{"compound": "unsupported 8-cation-layer ZrO2 (-101) slab cleaved from the monoclinic P21/c phase", "system": "4 H2O adsorbed on each surface per 35 Å² cell", "method": "PBEsol on r²SCAN+rVV10 geometries", "remark": "not checked against measurements; some molecules are loosely bound and turn easily; sensitive to the arrangement of H", "vacuum-level difference ΔE_vac between the two sides (absolute value) [eV]": 0.00}
{"compound": "Pca2_1 HfO2 (110) slab in vacuum (8 cation layers)", "system": "P ∥ c, 1 HF(ads) per face, 36 Å² cell", "method": "LDA on r²SCAN+rVV10 geometries", "remark": "not checked against measurements; sensitive to the arrangement of H", "vacuum-level difference ΔE_vac between the two sides (absolute value) [eV]": 0.01}
{"compound": "Pca2_1 Hf0.5Zr0.5O2 (010) slab in vacuum (6 cation layers)", "system": "polar axis along c, alternating Hf and Zr planes, 1 HF adsorbed per 27 Å² surface cell on each side", "method": "r²SCAN+rVV10", "remark": "not checked against measurements; sensitive to the arrangement of H", "vacuum-level difference ΔE_vac between the two sides (absolute value) [eV]": 0.00, "IE shift vs. bare film (from bulk Ev, avg. of both faces) [eV]": 0.58}
{"compound": "6-cation-layer free-standing (001) slab of C2/m θ-Al2O3", "system": "indices based on a 11.8 × 2.9 × 5.6 Å unit cell, 2×1 supercell, coverage of 5 H2O per 34 Å² on each side", "method": "r²SCAN+rVV10", "remark": "not checked against measurements; some molecules are loosely bound and turn easily; sensitive to the arrangement of H", "vacuum-level difference ΔE_vac between the two sides (absolute value) [eV]": 0.01, "IE shift vs. bare film (from bulk Ev, avg. of both faces) [eV]": -1.72}
{"compound": "free-standing (001)-cut membrane of rutile-structured TiO2 (P42/mnm) comprising 10 cationic layers", "system": "2×2 surface unit cell, area 84 Å², NH3 adsorbed on both sides, 4 on each", "method": "LDA on r²SCAN+rVV10 geometries", "remark": "not checked against measurements; sensitive to the arrangement of H", "vacuum-level difference ΔE_vac between the two sides (absolute value) [eV]": 0.01}
{"compound": "a free-standing (101) film of 6 cation layers cut from rutile (P42/mnm) GeO2", "system": "2×1 cell, with 1 H2O taken up on each face per 46 Å² cell", "method": "PBEsol on r²SCAN+rVV10 geometries", "remark": "not checked against measurements; sensitive to the arrangement of H", "vacuum-level difference ΔE_vac between the two sides (absolute value) [eV]": 0.00}